Simulation summary

Crystal  Case  Method  Remark  Result
adsorbate-free Mo(110)  C atom (in C10H9Ni; bonded to H and 2 C, and to 2 Mo of the surface) of reacted NiCp2 (split into C10H9Ni (on Mo) and H (on Mo)), coverage 0.89 per nm²  r2SCAN ΔSCF on r2SCAN+rVV10 geometries  not checked against measurements; other products may be lower  XPS chemical shift of C 1s vs. C bonded to 4 H in CH4(g) (adsorbate-free surface work function added) -2.26 eV; initial-state C 1s binding energy shift (vs. C bound to 4 H in gaseous CH4, work function of the adsorbate-free surface added) 2.17 eV; final-state (FS) term of the C 1s CLS (ref. C bound to 4 H in CH4 gas, adsorbate-free surface WF added) -4.43 eV
bare GaN(10-10)  C atom (bonded to 3 C) of intact adsorbed Pt(MeCp)Me3, coverage 1.01 per nm²  HSE06 ΔSCF on r2SCAN+rVV10 geometries  not checked against measurements; partly dissociated, with a bond stretched by over 18%; at best metastable, as a reacted form is lower  core-level C 1s binding-energy shift (relative to C bonded to 3 C and Pt in gaseous Pt(MeCp)Me3) -1.13 eV
surface of dried amorphous SiO2, with exposed Si atoms under strain and 1.4 free OH per square nanometre  C atom (bonded to 3 H and Si; C-Si 1.85 Å) of intact adsorbed SiMe3(NHSiMe3), coverage 0.69 per nm²  HSE06 ΔSCF on r2SCAN+rVV10 geometries  not checked against measurements; one small patch, and a learned potential made the glass; the surface is metastable, as it has a lower form  core-level C 1s binding-energy shift (relative to C bonded to 3 H and Si in gaseous SiMe3(NHSiMe3)) 0.30 eV
hydroxylated α-Al2O3(0001) slab carrying 15.3 bridging OH groups per square nanometer of surface  C atom (in a molecule with no bond to the surface; bonded to 3 H and C; one of 3 alike) of intact adsorbed dicobalt hexacarbonyl tert-butylacetylene, coverage 0.73 per nm²  PBEsol ΔSCF on r2SCAN+rVV10 geometries  not checked against measurements  core-level C 1s binding-energy shift (relative to C bonded to 3 H and C in gaseous CCTBA) -1.04 eV
bare Cu2O(111)  C atom (in CH3; bonded to 3 H, and to O of the surface) of reacted GaMe3 (split into C2H6Ga (on O) and CH3O (with O from the slab, with no bond to the surface)), coverage 0.81 per nm²  PBEsol ΔSCF on r2SCAN+rVV10 geometries  not checked against measurements; another termination may be more stable; the surface is metastable, as it has a lower form; includes a rearrangement of the slab; other products may be lower; less sure, as electrons probably drifted into a level that the hole pulls down  shift in carbon 1s binding energy from that of carbon bonded to 3 H and Ga in trimethylgallium vapour 1.36 eV
adsorbate-free Pt(111)  C atom (in C12H9Co2O6; bonded to 3 H and C; one of 3 alike) of reacted dicobalt hexacarbonyl tert-butylacetylene (split into C12H9Co2O6 (on Pt) and H (on Pt)), coverage 0.94 per nm²  RPBE ΔSCF on r2SCAN+rVV10 geometries  not checked against measurements; other products may be lower; a charge-transfer final state, so the main line may lie higher  core-level C 1s binding-energy shift (relative to C bonded to 3 H and C in gaseous CCTBA, after adding the adsorbate-free surface's work function) -1.11 eV
hydroxylated monoclinic ZrO2(-111), with 4.5 bridging OH per nm²  C atom (bonded to O and Co; one of 2 alike) of intact adsorbed CoCp(CO)2, coverage 0.75 per nm²  r2SCAN ΔSCF on r2SCAN+rVV10 geometries  not checked against measurements; less sure, as electrons probably drifted into a level that the hole pulls down  core-level C 1s binding-energy shift (relative to C bonded to O and Co in gaseous CoCp(CO)2) -0.39 eV; final-state (screening) part of the C 1s shift (relative to C bonded to O and Co in gaseous CoCp(CO)2) -1.18 eV
hydroxylated wurtzite ZnO(10-10), with 3.0 terminal OH, 3.0 bridging OH and 3.0 H2O per nm² of surface  C atom (in C9H21O3Ti; bonded to H, O and 2 C; one of 3 alike) of the adsorbed product of the step O-H* + Ti(OiPr)4 → O-Ti(OiPr)3* + iPrOH, coverage 0.75 per nm²  r2SCAN ΔSCF on r2SCAN+rVV10 geometries  not checked against measurements; the product may have lower forms  core-level C 1s binding-energy shift (relative to C bonded to H, O and 2 C in gaseous Ti(OiPr)4) -0.59 eV; initial-state part of the C 1s shift (relative to C bonded to H, O and 2 C in gaseous Ti(OiPr)4) 0.17 eV; final-state (screening) part of the C 1s shift (relative to C bonded to H, O and 2 C in gaseous Ti(OiPr)4) -0.76 eV
adsorbate-free Ir(111)  C atom (bonded to O and 2 C, and to Ir of the surface; C-O 1.40 Å, C-C 1.44 to 1.50 Å, C-surface Ir 2.19 Å) of intact adsorbed Ir(acac)3, coverage 0.63 per nm²  RPBE ΔSCF on r2SCAN+rVV10 geometries  not checked against measurements  core-level C 1s binding-energy shift (relative to C bonded to O and 2 C in gaseous Ir(acac)3, after adding the adsorbate-free surface's work function) -0.19 eV
AlN (0001) face with adsorbed fluorine (F/top-layer Al atomic ratio = 0.75)  C atom (bonded to 3 H and C; C-C 1.48 Å) of intact adsorbed acetylacetone (enol), coverage 1.00 per nm²  r2SCAN ΔSCF on r2SCAN+rVV10 geometries  not checked against measurements; the slab has an unscreened polarization field; a bond of the surface opens  C 1s core-level shift with respect to C bound to 3 H and one C in gas-phase acetylacetone, 1.49 Å from its non-hydrogen neighbour 0.06 eV; initial-state part of the C 1s shift (relative to C bonded to 3 H and C in gaseous Hacac, 1.49 Å from its heavy neighbour) 1.02 eV; final-state (screening) part of the C 1s shift (relative to C bonded to 3 H and C in gaseous Hacac, 1.49 Å from its heavy neighbour) -0.96 eV
hydroxylated m-HfO2(-111) with terminal and bridging OH coverages of 2.3 and 2.3 nm⁻²  C atom (in C4H12NSi; bonded to 3 H and C; one of 2 alike) of the adsorbed product of the step O-H* + SiH2(NEt2)2 → O-SiH2(NEt2)* + HNEt2, coverage 0.76 per nm²  HSE06 ΔSCF on r2SCAN+rVV10 geometries  not checked against measurements; the product may have lower forms  ΔBE(C 1s) relative to the C bonded to 3 H and C in gaseous bis(diethylamino)silane -0.40 eV
pristine anatase TiO2(101)  C atom (in C3H7O; bonded to H, O and 2 C) of the adsorbed product of the step Ti(OiPr)4 → Ti(OiPr)3* + OiPr*, coverage 0.86 per nm²  PBEsol ΔSCF on r2SCAN+rVV10 geometries  not checked against measurements; the product may have lower forms  core-level C 1s binding-energy shift (relative to C bonded to H, O and 2 C in gaseous Ti(OiPr)4) -0.11 eV
GaAs(110) with one OH on each surface Ga atom and one H on each surface As atom  C atom (in C2H5Zn; bonded to 2 H, C and Zn) of the adsorbed product of the step O-H* + ZnEt2 → O-ZnEt* + C2H6, coverage 0.74 per nm²  PBEsol ΔSCF on r2SCAN+rVV10 geometries  not checked against measurements; the surface is metastable, as it has a lower form; the product may have lower forms  ΔBE(C 1s) relative to C bonded to 2 H, C and Zn in gaseous ZnEt2 -1.19 eV
hydroxylated rutile SnO2(110), 4.7 OH_t and 4.7 OH_b per nm²  C atom (in C2H5Ga; bonded to 3 H and C) of the adsorbed product of the step O-H* + O-GaEt2* → (O)2GaEt* + C2H6 (earlier: GaEt3 binds at O-H and loses Et as C2H6), coverage 0.78 per nm²  HSE06 ΔSCF on r2SCAN+rVV10 geometries  not checked against measurements; the product may have lower forms  carbon 1s core-electron binding energy shift (ΔCEBE) relative to the C site bonded to 3 H and one C in gaseous Ga(C2H5)3 -0.74 eV
Ru(0001) with one hcp-bound O atom per four top-layer Ru atoms (2×2 periodicity)  C atom (in a molecule with no bond to the surface; bonded to 3 H and C) of intact adsorbed SiMe3(OEt), coverage 0.99 per nm²  r2SCAN ΔSCF on r2SCAN+rVV10 geometries  not checked against measurements  core-level C 1s binding-energy shift (relative to C bonded to 3 H and C in gaseous SiMe3(OEt), after adding the adsorbate-free surface's work function) -0.91 eV; initial-state part of the C 1s shift (relative to C bonded to 3 H and C in gaseous SiMe3(OEt), after adding the adsorbate-free surface's work function) 1.60 eV; final-state (screening) part of the C 1s shift (relative to C bonded to 3 H and C in gaseous SiMe3(OEt), after adding the adsorbate-free surface's work function) -2.51 eV
pristine p(2×2)-reconstructed Ge(100) with buckled dimers  C atom (bonded to 2 H, C and Ga; C-C 1.53 Å, C-Ga 1.98 Å; one of 2 alike) of intact adsorbed GaEt3, coverage 0.78 per nm²  r2SCAN ΔSCF on r2SCAN+rVV10 geometries  not checked against measurements; at best metastable, as a reacted form is lower  core-level binding-energy shift of C 1s with respect to C bonded to 2 H, C and Ga in GaEt3 vapor -1.40 eV; initial-state C 1s core-level binding-energy shift relative to C bonded to 2 H, C and Ga in GaEt3(g) 0.15 eV; final-state (screening) part of the C 1s shift (relative to C bonded to 2 H, C and Ga in gaseous GaEt3) -1.55 eV